| crystal | symmetry | case | theory | reflectance difference between polarizations at 555 nm [points] |
|---|---|---|---|---|
| orthorhombic GaRb6P2 | Ibam, no. 72 | wavelength: 555, thickness: 200 | r2SCAN | 7 |
| tetragonal Cs8Te | I4/m, no. 87 | - | r2SCAN | 2 |
| triclinic TaTi2Sc7N10 | P-1, no. 2 | - | r2SCAN | 1 |
| Sc5NbN6 | C2/m | - | r2SCAN | 1 |
| Cu7S3Cl4 | Cm | - | r2SCAN | 5 |
| Li2Hf6CON6 | Fm-3m | - | r2SCAN | 0 |
| orthorhombic GaCs2O2 | Ibam, no. 72 | wavelength: 555, thickness: 200 | r2SCAN | 2 |
| monoclinic ReMoW4O16F2 | C2/m, no. 12 | - | r2SCAN | 12 |
| hexagonal Mo3KS3 | P63/m, no. 176 | - | r2SCAN | 15 |
| cubic MgBi2Y6CaSe6 | Fm-3m, no. 225 | - | r2SCAN+rVV10 | 0 |
| trigonal YCa2P2 | P-3m1, no. 164 | - | r2SCAN | 9 |
| cubic MoWNa2O6 | Fm-3m, no. 225 | - | r2SCAN | 0 |
| rhombohedral Zn4Cu11GeSe16 | R3m, no. 160 | wavelength: 555, thickness: 200 | r2SCAN | 1 |
| rhombohedral Zr7Sc20N26 | R-3m, no. 166 | - | r2SCAN | 0 |
| cubic Y3CaCO3 | Pm-3m, no. 221 | - | r2SCAN | 0 |
| trigonal LaCaSiI3 | P-3m1, no. 164 | - | r2SCAN | 14 |